compound; space group; case; method; remark; result
MgCd2ZnTe4; R3m, No. 160; -; LDA; -; hole conductivity effective mass (directional harmonic mean) 0.204 m₀
Na2Ag2Br3I; P4/mmm; -; PBEsol; -; "hole conductivity effective mass (directional harmonic mean) 0.425 m₀; Hill shear modulus 11.75 GPa; Hill Young's modulus E_H 31.53 GPa; highest zone-center phonon frequency of the computed cell 209.1 cm-1; isotropic Poisson ratio (VRH) 0.342; polycrystalline P-wave velocity 3.085 km s⁻¹"
ScTi3; Cmcm, No. 63; -; PBEsol+DMFT; -; "largest screened d-shell local moment in the paramagnetic phase 0.147 μB; largest instantaneous d-shell moment m_inst 1.691 μB; mass enhancement m*/m 1.190"
TiPdGe; P-62m, No. 189; -; r2SCAN+SOC; -; formation energy from the elements -0.71 eV/atom
CsClF6; R-3, No. 148; +1.6% equibiaxial strain in (0001); DD-RSH-CAM+SOC; -; calculated lowest direct band-gap energy E_dir 7.106 eV
Ba2NiSbO6; Fm-3m; -; PET-OMAD-S (machine-learned potential); -; volume per atom 12.8 Å³ per atom
MgHfF6; R-3; -; LDA; -; volume per atom 15.0 Å³ per atom
KSrHgSb; F-43m, No. 216; -; PBEsol; doubtful; "one-third of the trace of the high-frequency dielectric tensor 19.07; average lattice thermal conductivity at room temperature 0.612 W m-1 K-1; isotopically pure lattice thermal conductivity κ_pure at room temperature, averaged over x, y and z 0.614 W m-1 K-1; polarization-averaged long-wavelength refractive index 4.367"